Calculated properties

hexagonal Li3P in P63/mmc (-1% biaxial strain in the (0001) plane) was studied in DFT-PBEsol (remark: doubtful), where its average nearest-neighbor distance equals 2.443 Å and its distance from phosphorus to the furthest atom in its first coordination sphere equals 2.704 Å. tetragonal RuNiAl2 in P4/mmm (on the lattice of RuNiSi2) was studied in DFT-PBEsol, where its average nearest-neighbor distance equals 2.472 Å and its Al-site bond length averaged over the 14 nearest neighbours equals 2.641 Å. cubic CaIr2 in Fd-3m (on the lattice of SrIr2) was studied in DFT-PBEsol, where its average nearest-neighbor distance equals 2.859 Å and its Ca-site bond length averaged over the 16 nearest neighbours equals 3.206 Å. monoclinic TaTiMo2 in P2/m (on the lattice of TaWMo2) was studied in DFT-PBEsol, where its average nearest-neighbor distance equals 2.726 Å and its Ti-site bond length averaged over the 8 nearest neighbours equals 2.742 Å. hexagonal LaAlSi in P-6m2 (on the lattice of SrAlSi) was studied in DFT-PBEsol, where its average nearest-neighbor distance equals 2.757 Å and its La-site bond length averaged over the 12 nearest neighbours equals 3.375 Å. Within DFT-r2SCAN, HfTiCN in P3m1 (on the lattice of HfMoCN) is found to have an average nearest-neighbor distance of 2.217 Å and a Ti-site bond length averaged over the 6 nearest neighbours of 2.204 Å. Within DFT-PBEsol, trigonal ordered Mg0.5Zn0.5Se in P3m1 (+2% biaxial strain in the (0001) plane, other dimensions held) is found to have an average nearest-neighbor distance of 2.503 Å, a minimum first-shell distance around Zn of 2.464 Å and a distance from zinc to the furthest atom in its first coordination sphere of 2.523 Å. orthorhombic NbPt2 in Immm (on the lattice of VPt2) was studied in DFT-PBEsol, where its average nearest-neighbor distance equals 2.697 Å and its Nb-site bond length averaged over the 12 nearest neighbours equals 2.713 Å. Within DFT-PBEsol, tetragonal MoTaW2 in P4mm (on the lattice of TiTaW2) is found to have an average nearest-neighbor distance of 2.746 Å and a Mo-site bond length averaged over the 14 nearest neighbours of 2.939 Å. Within DFT-PBEsol, tetragonal Ca3BN3 in P4/mmm (-3.6% biaxial strain in the (001) plane, other dimensions held) is found to have an average nearest-neighbor distance of 1.877 Å, a minimum first-shell distance around N of 1.346 Å and a distance from nitrogen to the furthest atom in its first coordination sphere of 2.399 Å. Within DFT-PBEsol, GaP (-3% biaxial strain in the (111) plane, other dimensions held) is found to have an average nearest-neighbor distance of 2.303 Å, a minimum first-shell distance around Ga of 2.303 Å and a distance from gallium to the furthest atom in its first coordination sphere of 2.324 Å. MgHg2Te3 in I-4m2 (on the lattice of MgCd2Te3) was studied in DFT-PBEsol, where its average nearest-neighbor distance equals 2.796 Å and its Hg-site bond length averaged over the 4 nearest neighbours equals 2.816 Å.